First-principles data

According to BLYP, trigonal AuBiIn2Sn [P3m1] (+1.5% biaxial strain in the (0001) plane) has an average DOS within approximately ±0.2 eV of the Fermi level of 0.481 states/eV per atom, a total energy per atom referenced to zero strain of 0.893 meV atom⁻¹ and an average in-plane stress (σ_xx + σ_yy)/2 (tensile > 0) of 0.291 GPa.
At the HSE06 level, orthorhombic Ni5Ru [Amm2] shows an average DOS within approximately ±0.2 eV of the Fermi level of 0.335 states/eV per atom, a spin polarization ratio near the Fermi energy of -27.22 % and a largest local magnetic moment (spin contribution) of 1.718 μB.
According to PBEsol, tetragonal CoNiPt2W2 [P4mm] (on the lattice of Fe2CoPt2Ni) has an average DOS within approximately ±0.2 eV of the Fermi level of 0.982 states/eV per atom, a spin polarization ratio near the Fermi energy of -44.35 %, a G_Hill of 179.3 GPa, a polycrystalline Young's modulus (Hill) of 471.3 GPa, a C11 of 718.2 GPa and a C12 of 225.6 GPa.
At the r2SCAN level, trigonal Co2Ni3Pt [P3m1] (-2.4% biaxial strain in the (0001) plane) shows an average DOS within approximately ±0.2 eV of the Fermi level of 1.019 states/eV per atom, a spin polarization ratio near the Fermi energy of -74.35 % and a largest local magnetic moment (spin contribution) of 2.056 μB.
According to r2SCAN, hexagonal BCo6Ga2 [P-62m] has an average DOS within approximately ±0.2 eV of the Fermi level of 0.886 states/eV per atom, a spin polarization ratio near the Fermi energy of -75.87 % and a largest local magnetic moment (spin contribution) of 1.664 μB.
According to rSCAN, hexagonal AlCuLa [P-6m2] has an average DOS within approximately ±0.2 eV of the Fermi level of 0.905 states/eV per atom and a mean Fermi speed of 3.121 10⁵ m/s.
According to MS-B86bl, cubic GeIr3 [Pm-3m] (on the lattice of Ni3Ge) has an average DOS within approximately ±0.2 eV of the Fermi level of 0.717 states/eV per atom and a mean Fermi speed of 3.698 10⁵ m/s.
According to OFR2, trigonal CInNbTa [P-3m1] has an average DOS within approximately ±0.2 eV of the Fermi level of 0.428 states/eV per atom.
According to BLYP, tetragonal Ga4HfZn2Zr [I4/mmm] has an average DOS within approximately ±0.2 eV of the Fermi level of 0.278 states/eV per atom.
At the HSE12s level, trigonal CTi6 [P-31m] (on the lattice of Hf6C) shows an average DOS within approximately ±0.2 eV of the Fermi level of 0.339 states/eV per atom.
At the BEEF-vdW level, rhombohedral Fe6SiSn [R-3m] shows an average DOS within approximately ±0.2 eV of the Fermi level of 0.750 states/eV per atom, a spin polarization ratio near the Fermi energy of -18.03 % and a largest local magnetic moment (spin contribution) of 2.495 μB.
At the r2SCAN+D3(BJ)-ATM level, tetragonal Ca2LiO6Ru [I4/m] (+1.6% uniaxial strain along [110], other dimensions held) shows an average DOS within approximately ±0.2 eV of the Fermi level of 0.321 states/eV per atom, a spin polarization ratio near the Fermi energy of 98.48 % and a largest local magnetic moment (spin contribution) of 0.630 μB.